Computed values

At the PBEsol level, Al at the Σ5 (310)[001] symmetric tilt grain boundary in fcc Cu (one solute atom per 0.81 nm²) (remark: only its sign in r2SCAN was checked against measurements) shows a Rice-Wang change in work of separation per solute atom, solute left in its as-cleaved position (negative if embrittling) of 0.18 eV. According to PBEsol, sulfur at the Σ3 (110) twist boundary in body-centered cubic molybdenum (solute coverage of one atom per 0.84 nm²) (remark: only its sign in r2SCAN was checked against measurements) has a Rice-Wang change in work of separation per solute atom, solute left in its as-cleaved position (negative if embrittling) of -2.11 eV. At the r2SCAN level, Ta at the (10-13)[1-210] symmetric tilt grain boundary of hcp Ru (solute coverage of one atom per 0.67 nm²) (remark: only its sign was checked against measurements; the host has moments that may be an artifact) shows a Rice-Wang ΔW_sep per solute, most favorable free-surface site on either side of the fracture (< 0 embrittling) of 0.21 eV and a change in work of separation per unit area (solute at its most stable site on either fracture surface) of 0.05 J/m^2.